| Formula | Space group | Case | Method | Remark | Result |
|---|---|---|---|---|---|
| amorphous In-Ga-Zn oxide (In:Ga:Zn = 3:1:2) | - | In atom (bonded to 6 O; to 5 O without the defect; 3.42 Å from the defect) at an O vacancy holding one H (charge +1; as H on metal; the missing O was bonded to 4 In; nearest metals In at 2.0 Å, In at 2.3 Å, In at 2.4 Å, In at 2.4 Å and In at 3.4 Å) | HSE06 on r²SCAN geometries | such values missed their lab check, which had only other elements; a learned potential made the glass; the structure isn't a minimum in HSE06; includes a lasting rearrangement of the glass; the sign means little, as η is near 1 | indium-115 quadrupolar coupling C_Q -231 MHz |
| bare Mo(110) slab | - | reaction Hf(NMe2)4 → C8H23HfN4* + H* (by C-H scission; Hf(NMe2)4 = tetrakis(dimethylamido)hafnium) at a full inhibitor layer of butanal (bound by butanal → C4H7O* + ½ H2; 5.9 per nm²), surface cell area 1.54 nm², p = 10 Pa | transition-state theory on optB88-vdW//r²SCAN+rVV10 | not checked against measurements; a higher saddle may lie on the way; with estimated vibrations | activation energy for reaction out of the adsorbed state from the Arrhenius equation at 250 °C 2.98 eV; log10(k/s⁻¹) from the adsorbed state at 250 °C -19.6; log10 of the reactive uptake coefficient at 250 °C -32.3 |
| InGaZnO$_4$ | P2/m | substitutional Se on the O site (Se$_\text{O}$), cation-ordered cell, minimum-energy defect configuration for every charge state | DD-r²SCAN | not checked against measurements | relaxation volume in charge state 0 18.2 Å3; slope of the defect formation energy versus biaxial strain in the (001) plane (tensile positive) for charge state 0 -17 meV/%; dE_f/dε (uniaxial stress ∥ [100], tensile ε > 0, q = 0) -9 meV/% |
| Si(001)-(2×1):H surface (termination intact outside the sites involved) | - | band of the wag of SiH2 bonded to Cl and Ge (one mode per cell) at the reacting site after the step SiH2Cl2(g) → SiH2Cl* + Cl* (at the two atoms of one dimer (bare Si and bare Ge)), lateral cell size 2.4 nm² | r²SCAN+rVV10 | not checked against measurements; this method's intensities are noisy on Si and Ge, and weak ones by twofold or more; the product may have lower forms | IR intensity per cell with the field normal to the surface 150 km/mol |
| ScCl$_3$(OH$_2$)⁻(g) → ScCl$_2$(OH$_2$)⁻(g) + Cl(g) | - | - | ωB97M-V//ωB97X-D3(BJ) | not checked against measurements; spin-contaminated | energy of dissociation at 0 K 5.40 eV |
| isolated neutral K–Sr atom pair | - | most stable electronic state found within the spin-unrestricted approach | scalar-relativistic r²SCAN | - | excess of α over β electrons at an interatomic distance of 0.6 Å 1; excess of α over β electrons at an interatomic distance of 0.7 Å 1; excess of α over β electrons at an interatomic distance of 0.8 Å 1; excess of α over β electrons at an interatomic distance of 1 Å 5; excess of α over β electrons at an interatomic distance of 1.1 Å 3; excess of α over β electrons at an interatomic distance of 1.2 Å 1 |
| non-crystalline In–Ga–Zn oxide with [In]:[Ga]:[Zn] = 5:1:3 | - | Zn atom (bonded to 4 O; 2.91 Å from the defect) at an O vacancy holding one H (charge +1; as H on metal; the missing O was bonded to 3 In and 1 Zn; nearest metals Zn at 1.6 Å, In at 2.1 Å, In at 2.6 Å, Zn at 3.0 Å and In at 3.0 Å) | HSE06 on r²SCAN geometries | such values missed their lab check; a learned potential made the glass | C_Q (e²qQ/h) of ⁶⁷Zn -20.4 MHz |
| bare Cu(111) slab | - | reaction hexyne → C6H9* + H* (by C-H scission; hexyne = 3-hexyne), lateral cell area: 0.88 nm² | rev-vdW-DF2//r²SCAN+rVV10 | r2SCAN+rVV10 missed its lab check on barriers | E$_a$ from the adsorbed state 1.21 eV; saddle-point energy relative to the isolated reactants -0.20 eV |
| polar orthorhombic (Pca21) HfO2 with Ta on 12.5% of the cation sites and N on 6.25% of the anion sites | - | stress-free, one quasi-random Hf28Ta4O60N4 cell, uniform polarization reversal through the tetragonal structure | PBEsol | not checked against measurements; the tetragonal structure is distorted | switching barrier E$_b$ 79.4 meV per formula unit; energy offset of the reversed-polarization state from the starting state, without dopant migration -0.4 meV per formula unit; spontaneous polarization P$_s$ (half the switched charge along c) 55.2 μC/cm² |
| gaseous AlMe2(NSi2H6) | - | name: (disilylamido)dimethylaluminium | binary-encounter-Bethe (BEB) theory on Hartree-Fock orbitals with an ωB97M-V threshold | not checked against measurements | Maxwellian-averaged ionization rate coefficient at an electron temperature of 2 eV 3.7e-16 m³/s; Maxwellian-averaged ionization rate coefficient at an electron temperature of 3 eV 3.4e-15 m³/s; Maxwellian-averaged ionization rate coefficient at an electron temperature of 5 eV 2.4e-14 m³/s; Maxwellian-averaged ionization rate coefficient at an electron temperature of 10 eV 1.3e-13 m³/s |
| Ru(acac)2(CO)2 adsorbed on Ru(0001) | - | acac: acetylacetonate | detailed balance with unit sticking on r²SCAN+rVV10//rev-vdW-DF2 | the same calculation in rev-vdW-DF2 missed its lab check on binding energies | log10 of the desorption rate constant in s⁻¹ at 200 °C -18.8; log10 of the desorption rate constant in s⁻¹ at 300 °C -11.7; log10 of the desorption rate constant in s⁻¹ at 400 °C -6.8 |
| In-doped ZnO (P63mc, 2.78% of Zn sites substituted, 1.2×10²¹ cm⁻³) | - | regularly spaced neutral dopants, constrained to the pristine r2SCAN cell, no SO coupling | HSE06 on r²SCAN geometries | this method missed its lab check | calculated band-gap change ΔE$_g$ for jellium electron doping of the pure host to the same carrier concentration -0.136 eV; blue shift of the absorption edge of the undoped host at the same electron concentration in jellium 1.223 eV; optical effective mass for the same electron doping modelled by a uniform neutralising background instead of dopants 0.437 mₑ; bare free-carrier plasmon energy of the impurity-free host with the same number of added electrons in jellium 1.93 eV |
| oxygen vacancy near the a-HfO$_2$/a-InGa$_3$Zn$_2$O$_8$ interface | - | 1.0 Å from interface 1 in a-HfO$_2$, coordinated by 3 Hf | HISS | one site in one model; shallow levels aren't counted; includes a wider rearrangement of the stack; a lower structure may be missing | charge state stable throughout the band gap of amorphous InGa$_3$Zn$_2$O$_8$ 2 e |
| MoP$_2$ | Cmc2$_1$ | r2SCAN-optimized geometry with lattice parameters a < c < b | LAK | - | ballistic-limit conductance per cross-sectional area, current crossing the (001) plane 0.176 ×10¹⁵ S/m²; ballistic-limit conductance per cross-sectional area, current crossing the (100) plane 0.154 ×10¹⁵ S/m²; ballistic-limit conductance per cross-sectional area, current crossing the (010) plane 0.0865 ×10¹⁵ S/m²; ballistic-limit conductance per cross-sectional area, current crossing the (110) plane 0.151 ×10¹⁵ S/m²; ballistic-limit conductance per cross-sectional area, current crossing the (101) plane 0.159 ×10¹⁵ S/m²; ballistic-limit conductance per cross-sectional area, current crossing the (011) plane 0.170 ×10¹⁵ S/m² |
| W(110) (clean surface) | - | C atom (in C2H5; bonded to 2 H and C, and to 3 W of the surface; one of 2 alike) of reacted AlEt3 (split into C2H5Al (on W) and 2 × C2H5 (on W)), coverage 0.88 × 10¹⁴ cm⁻² | r²SCAN ΔSCF on r²SCAN+rVV10 geometries | not checked against measurements; other products may be lower | core-level C 1s binding-energy shift (relative to C bonded to 2 H, C and Al in gaseous AlEt3, after adding the adsorbate-free surface's work function) 0.53 eV; initial-state part of the C 1s shift (relative to C bonded to 2 H, C and Al in gaseous AlEt3, after adding the adsorbate-free surface's work function) 3.60 eV; final-state (screening) part of the C 1s shift (relative to C bonded to 2 H, C and Al in gaseous AlEt3, after adding the adsorbate-free surface's work function) -3.07 eV |
| beta-Ga$_2$O$_3$ | C2/m | substitutional Mg on the Ga site (Mg$_\text{Ga}$), charge +1, spin 1, on the Ga site with 6 O at a mean 2.00 Å, about C1 symmetry, nucleus: Ga with 4 O at 1.81 to 1.90 Å, 3.34 Å from the atom with the most spin | PBEsol on HSE06 geometries | the isotropic part lacks core polarization | A$_{iso}$(⁶⁹Ga) -26.5 MHz; axial hyperfine coupling constant b of ⁶⁹Ga (with A∥ = a + 2b) -0.65 MHz |
| gaseous CH2ClBr | - | name: bromochloromethane | ωB97M-V without VV10//ωB97X-D3(BJ) | - | electric dipole moment 1.52 D; electronic contribution to the mean static polarizability 7.54 Å3 |
| HfNi2Si2 | I4/mmm | (101) top surface, current in that plane and perpendicular to [010], single crystal with fully diffuse surfaces | r²SCAN + a Boltzmann size-effect model | not checked against measurements; its bulk resistivity comes from a calculation that missed its lab check | 295 K resistivity of a 5 nm-thick film 16.3 μΩ·cm; 295 K resistivity of a 10 nm-thick film 12.6 μΩ·cm; 295 K resistivity of a 20 nm-thick film 10.8 μΩ·cm |
| gas-phase reaction ZrI3 → ZrI2 + I | - | - | CCSD(T)//PBE0-D3(BJ) | not checked against measurements; a ground state's spin is unsure | BDE_298 363.6 kJ/mol |
| Ba-doped m-HfO$_2$ (P21/c), 3.12 cat% Ba, with 1.56% compensating O vacancies | - | in-plane lattice fixed to the polar phase's (111) plane at +2% biaxial strain, most stable orientation of this phase, one Hf$_{31}$BaO$_{63}$ special quasirandom structure | r²SCAN+rVV10 | not checked against measurements | short lattice constant of the pseudocubic cell 4.946 Å; intermediate edge length of the pseudocubic cell 5.119 Å; longest pseudocubic lattice constant 5.310 Å |
| loss of H⁻ from RuHCl on gas-phase electron attachment to leave neutral RuCl | - | - | ωB97M-V//ωB97X-D3(BJ) | not checked against measurements; a ground state's spin is unsure | thermochemical reaction threshold ΔE(0 K) 1.49 eV |
| monoclinic HfO$_2$ | - | substitutional Si on the Hf site (Si$_\text{Hf}$) | r²SCAN with HSE06 band edges | the host's gap may be too narrow | (−/2−) double acceptor level above the valence band 4.93 eV; (−/2−) double acceptor level below the conduction band 0.75 eV |
| Si(OEt)4 adsorbed on bare NiSi(010), in the setting Pnma, whose b is the shortest axis | - | coverage 0.44 per nm², intact | r²SCAN+rVV10 | not checked against measurements; the thin slab distorts; the surface is metastable, as it has a lower form | E$_{ad}$ (negative values indicate attraction to the surface) -1.59 eV |
| Si$_3$N$_4$/GaN stack with interfaces on the polar GaN faces | - | Ga atom (bonded to 3 N at 1.87 to 1.89 Å; 2.7 Å from the defect's centre; 1.1 Å into the GaN from the interface at the Ga face (0001) of GaN) at an N vacancy (charge +1; 1.5 Å into the amorphous Si3N4 from the interface at the Ga face (0001) of GaN) in a stack | HSE06 ΔSCF | atoms' shifts narrowly missed their lab check; one small model of the interface; a bond of the stack has broken | Ga 2p chemical shift relative to the same atom in the absence of the defect 0.80 eV |